Simulation summary

hexagonal ZnS by DFT (PBEsol) -> cell parameter a 3.786 Å, c-axis lattice parameter 6.208 Å; vs measured: a = 3.82, c = 6.26 Å (wurtzite, 300 K)
Nowotny–Juza LiCdP by SCAN -> cell parameter a 6.075 Å; vs measured: a = 6.1 Å (MgAgAs type)
rock-salt PrAs by r2SCAN-L -> cell parameter a 6.089 Å; vs measured: a = 6 Å (NaCl type (B1))
perovskite RbCoF3 by revPBE+D3 -> cell parameter a 4.185 Å; vs measured: a = 4.138 Å (cubic perovskite, 298 K)